LaAgInGa(110) [F-43m, No. 216], 7.5 Å film / MACE-MPA-0 (machine-learned potential) / surface formation energy: 0.65 J m⁻²
PdSnF6 [R-3m] / GW (G0W0@HSE06) / calculated band-gap energy: 4.42 eV
SnHgS2(001) [P-1, No. 2], 9.2 Å film / DFT-LDA / EA: 6.03 eV
YSc3Ni4 [R-3m], (10-10) surface, 3.8 Å film / r2SCAN+rVV10 (remark: doubtful: it includes the strain energy of another functional's geometry) / surface formation energy: 1.64 J m⁻²
Nb4V2C3 [P31m, No. 157] / HISS / calculated band-gap energy: 0.00 eV
BeIn2GeN4 [I-42m] / DD-RSH-CAM / calculated band-gap energy: 2.07 eV
ScPO4 [Cmcm] / r²SCAN / bulk modulus B: 103 GPa
Sb2Te3, free-standing 2D crystal / GGA-PBEsol / ionization potential: 4.96 eV